[HSE06+D3] F (Fmmm), at 6 GPa (remark: doubtful): hole effective mass (harmonic mean over directions) = 2.563 m_e
[PBEsol] barium lanthanum niobium oxide (BaLa2Nb2O9) (I4/mmm, tetragonal), +1% uniaxial strain along [100], other dimensions held: hole effective mass (harmonic mean over directions) = 1.811 m_e, strain energy per atom = 1.169 meV per atom, uniaxial stress (tension positive) = 3.076 GPa